| compound | system | functional | remark | result |
|---|---|---|---|---|
| wurtzite AlN with Lu on 16.7% of the cation sites | (0001) film at +1% biaxial strain, one quasi-random Al40Lu8N48 cell | r²SCAN+rVV10 | - | mass density 4.796 g/cc; effective polar-mode frequency perpendicular to the c-axis 612 cm^-1; effective polar-mode frequency along the c-axis 528 cm^-1 |
| reaction MoO2(acac)* → MoO(acac)* + O* on Mo(111) | acac: acetylacetonate | rev-vdW-DF2 | - | d(Mo–O) at the transition state for the bond being cleaved 2.81 Å; TS imaginary mode frequency with a frozen slab (absolute value) 157 cm^-1; net atomic Bader charges summed over the adsorbate in the transition state -2.78 e; ZPE correction to the forward barrier -0.06 eV |
| alpha-AlF₃ | point defect As_F, each chemical potential set to the energy per atom of the pure element | HSE06 | not checked against measurements | charge-state 0 formation energy (EF at the VB maximum) 9.94 eV; charge-state -1 formation energy (EF at the VB maximum) 17.37 eV; charge-state -2 formation energy (EF at the VB maximum) 26.57 eV |
| Gd,Sc-codoped polar orthorhombic (Pca2_1) HfO₂ with Gd on 6.25% and Sc on 6.25% of the cation sites and compensating vacancies on 3.12% of the O sites | cell and ions relaxed to zero stress, single Hf₂₈Gd₂Sc₂O₆₂ SQS cell | r²SCAN+rVV10 | - | mass density 9.884 g/cc; effective frequency of the polar phonons 302 cm^-1 |